Calculated properties

[DFT (LDA)] CaFCl in P3m1, no. 156, freestanding sheet, 1 layer: hole effective mass (harmonic mean over directions) = 1.361 m_e